DFT results

| compound | space group | case | functional | remark | result |
|---|---|---|---|---|---|
| film of Cr(110) on TiO2-terminated SrTiO₃(001) | - | - | r2SCAN+rVV10 | this method failed a lab check: a work of adhesion's change between two substrates | work of separation 1.91 J/m^2; adhesion work (no more than twice the surface energy of the metal) 1.91 J/m^2; Young–Dupré contact angle 113 degrees |
| hexagonal TaS₂(0001) grown on tetragonal MnGa(001) | - | - | r2SCAN+rVV10 | - | work of separation 2.49 J/m^2; minimum atom–atom distance between film and substrate 2.34 Å |
| ZnIn₂SnO₆ | Ibca | - | HSE06 hybrid DFT | - | calculated minimum vertical gap between the valence and conduction bands 2.64 eV; calculated band gap including spin-orbit coupling 2.64 eV |
| InAs/In₀.₅₆₂₅Al₀.₄₃₇₅As (substrate: In₀.₈₁Al₀.₁₉As(001)) | - | - | HSE06+SOC | - | conduction band lineup (In₀.₅₆₂₅Al₀.₄₃₇₅As measured from InAs) 0.573 eV; valence band lineup (InAs measured from In₀.₅₆₂₅Al₀.₄₃₇₅As) 0.250 eV; calculated band gap of InAs 0.313 eV; calculated band gap of In₀.₅₆₂₅Al₀.₄₃₇₅As 1.14 eV |
| tetragonal MgF₂(110) grown on cubic CdTe(110) | - | - | r2SCAN+rVV10 | - | work of separation 0.545 J/m^2; minimum atom–atom distance between film and substrate 2.39 Å; interfacial dipole 0.400 eV |
| B3 BeTe(110) on a cubic ZrOS(110) substrate | - | - | r2SCAN+rVV10 with HSE06 band edges | - | valence band lineup (BeTe measured from ZrOS) 2.85 eV; conduction band lineup (BeTe measured from ZrOS) 1.75 eV |
| cubic ZnS(111)B on a trigonal La₂O₃(0001) substrate, coincidence cell 2 | - | - | r2SCAN+rVV10 with HSE06 band edges | - | valence band lineup (ZnS measured from La₂O₃) 0.369 eV; conduction band lineup (ZnS measured from La₂O₃) -1.50 eV |
| rhombohedral Y₆WO₁₂(101̄1) on a hexagonal BN(0001) substrate | - | - | r2SCAN+rVV10 with HSE06 band edges | - | valence band lineup (Y₆WO₁₂ measured from BN) -0.237 eV; conduction band lineup (Y₆WO₁₂ measured from BN) -1.34 eV |
| thallium monosulfide (TlS) | Fm3̄m | (331)-oriented surface | r2SCAN meta-GGA | - | E_vac − E_F 4.4 eV |
| bct In(110) grown on β-Li₃Sb(111) | - | - | r2SCAN+rVV10 | this method failed a lab check: work of separation | work of separation 0.776 J/m^2 |
| cubic CaO(100) grown on tetragonal Sr₄As₂O(001) | - | - | r2SCAN+rVV10 | - | work of separation 0.650 J/m^2; minimum atom–atom distance between film and substrate 2.56 Å; interfacial dipole -1.07 eV |
| Fe(110) on AlF3(01−12) (rhombohedral trifluoride structure) | - | - | r2SCAN+rVV10 | - | interfacial distance 1.82 Å |
| tetragonal NiF₂(100) on a M-GdNbO₄(010) substrate | - | - | r2SCAN+rVV10 with HSE06 band edges | 4f levels left out | valence band lineup (NiF₂ measured from GdNbO₄) 0.0816 eV; conduction band lineup (NiF₂ measured from GdNbO₄) 0.883 eV |
| Fm-3m BaF2(111) on P21/m PbTi3O7(001) | - | - | r2SCAN+rVV10 with HSE06 band edges | - | valence band lineup (BaF₂ measured from PbTi₃O₇) -2.51 eV; conduction band lineup (BaF₂ measured from PbTi₃O₇) 3.04 eV |
| monoclinic Nb₆C₅(111̄) grown on cubic SrS(100) | - | - | r2SCAN+rVV10 | this method failed a lab check: work of separation | work of separation 1.13 J/m^2 |
| P42/mnm TaO2(101) on Fd-3m Si(111) | - | - | r2SCAN+rVV10 | this method failed a lab check: work of separation | work of separation 2.16 J/m^2 |